Ru(10-10) with subsurface interstitial O, the most weakly bound atom of an adsorbed layer of 10.1 O atoms/nm² (7 per cell), with the others left on the surface, most stable site 2.15 to 4.3 Å deep; RPBE on rescaled rev-vdW-DF2 geometries (remark: the same calculation in rev-vdW-DF2 missed its lab check on pure metals; metastable, as a structure with another adatom moved lies lower); energy relative to the adsorbed state O* 3.04 eV
bare Al(111), ordered monolayer of the phosphonic acid C11H23O3P (R-PO(OH)2 → RPO3H* + ½ H2, R = undec-10-enyl), 3.63 molecules per nm², 1 per cell; rev-vdW-DF2 (remark: not checked against measurements; a thicker slab binds a little more weakly); monolayer formation energy per molecule from the uncoated substrate and the vapor (negative values favorable) -3.33 eV; monolayer formation energy per unit area from the uncoated surface and the gas (negative if favourable) -12.1 eV/nm²
substitutional potassium on an tantalum site in a-Ta50N32O18, mean over sites; PBEsol on r2SCAN geometries (remark: not checked against measurements; a learned potential made the glass; only 1 site gave a value; sites were chosen for an easy hop of the host's atom); E_m into a neighbouring V_Ta 0.07 eV
amorphous In-Zn-O with In:Zn = 1:5, Zn atom (bonded to 4 O at 1.94 to 2.04 Å), defect-free, quenched sample 4; r2SCAN with semicore states (remark: such values missed their lab check; a learned potential made the glass); zinc-67 quadrupolar coupling C_Q -8.5 MHz
amorphous Ga-Zn oxide (Ga:Zn = 1:2), O atom (bonded to 1 Ga and 2 Zn; to 1 Ga and 3 Zn without the defect; 1.57 Å from the defect) at an O vacancy holding two H (charge +2; as one H on metal and a hydroxyl; the missing O was bonded to 2 Ga and 1 Zn; nearest metals Ga at 1.9 Å, Ga at 1.9 Å, Ga at 2.9 Å, Zn at 3.0 Å and Zn at 3.3 Å); HSE06 on r2SCAN geometries (remark: such values missed their lab check; a learned potential made the glass); ¹⁷O C_Q 3.50 MHz
α-cristobalite SiO2(101) with 4.9 single silanols per nm², band of the Si-O stretch of OH bonded to Si (mixed with the bend of OH bonded to Si; motion of the slab's own bonds; 6 modes per cell) at the reacting site after the step Hf-O-H* + TiCl4 → Hf-O-TiCl3* + HCl (earlier: HfCl4 binds at O-H and loses Cl as HCl, then H2O replaces the grafted group's Cl with OH, releasing HCl (three times)), 1.6 nm² cell; rev-vdW-DF2 (remark: not checked against measurements; the product may have lower forms); IR intensity per cell with the field normal to the surface 180 km/mol
interstitial Ti in OSG (SiCOH) (a quarter of bridging linkages CH2), charge 0, mean over cells' lowest sites; r2SCAN (remark: this method missed its lab check; the glass is a bond-switching model); distance from Ti to its nearest neighbor 1.82 Å
rhombohedral Bi2Se3 [R-3m], Mn on Bi's site; r2SCAN+rVV10 with HSE06 band edges (remark: a charge may not be stable; this method missed its lab check); highest stable charge state 1 e
reaction OH* → H* + O* on Si-terminated IrSi(011) (axes b < a < c) precovered with 15.3 Si per nm², 1.57 nm² cell; RPBE//rev-vdW-DF2 (remark: the barrier may be too high, as the path starts above the reactants' lowest state; the surface itself rearranges; the layer is metastable); barrier height from the adsorbed reactant to the transition state 1.20 eV; change in apparent activation energy relative to the clean surface, both measured from the gas phase -0.46 eV
Mo3Al [Pm-3n], Cr3Si-type structure, in tension along [100], other stresses relaxed; r2SCAN; lateral strain in the [010] direction at 1% elongation -0.2 %; lateral strain in the [010] direction at 2.5% elongation -0.5 %; lateral strain in the [010] direction at 5% elongation -1.0 %; lateral strain in the [010] direction at 7.5% elongation -1.4 %; lateral strain in the [010] direction at 10% elongation -1.8 %; lateral strain in the [010] direction at 12.5% elongation -2.2 %
Ge(111), with one H on each top Ge atom, etch step I(g) → I (on its neighbour Ge), with the surface's Ge-Ge (the named bond) parted, which frees GeI3 (the first reaction of I• near the Ge-Ge back bond of (*Ge)GeI3), 1.25 nm² cell; r2SCAN+rVV10; germanium-iodine distance in the transition-state geometry, for the bond that forms 3.39 Å; lower bound on ν‡, the imaginary frequency at the saddle point 39 cm-1
a single S adatom on Ag(100); r2SCAN+rVV10 (remark: not checked against measurements); atomic adsorption energy with respect to the isolated atom (negative means binding) -4.305 eV
4H-SiC [P63mc], As on Si's site next to Sc on Si's site, 4H polytype, charge +1, spin 1/2, on the hexagonal site of Si and the quasi-cubic site of Si, about Cs symmetry; PBEsol on HSE06 geometries; N↑ − N↓ summed over all As atoms 0.00 electrons; N↑ − N↓ summed over all C atoms 0.85 electrons; N↑ − N↓ summed over all Sc atoms 0.09 electrons; N↑ − N↓ summed over all Si atoms 0.07 electrons
AlSb [F-43m], interstitial Zn at the Al core of the 30° Shockley partial, Burgers vector 1/6⟨112⟩, line along ⟨110⟩, glide plane (111), core structure: glide set, with its core atoms paired along the line, one defect per 17.5 Å of line; r2SCAN; nearest-neighbour distance of Zn in the bulk, charge state 0 2.69 Å; Lowdin charge of Zn, bulk defect in charge state 0 0.83 e; relaxation volume in the bulk, charge state 0 11.1 Å^3
amorphous In-Ga-Zn oxide (In:Ga:Zn = 1:1:4), O atom (bonded to 2 Ga and 2 Zn; 3.50 Å from the defect) at interstitial H (charge -1; as a hydroxyl; nearest metals Zn at 2.3 Å, Zn at 2.5 Å, Zn at 2.5 Å, Zn at 2.6 Å and Ga at 2.9 Å); r2SCAN (remark: such values missed their lab check; a learned potential made the glass; it may ionize in a larger cell; metals trap two of the electrons, and in HSE06 such forms are almost never as stable as charge +1; includes a lasting rearrangement of the glass); ¹⁷O C_Q -2.86 MHz; η (EFG) 0.25
2H-tungsten diselenide, substitutional phosphorus impurity at the selenium site (P_Se), 2H polytype, at the measured lattice, charge -1, C3v symmetry; HSE06; mean P–W distance (defect P to 3 W neighbours) 2.433 Å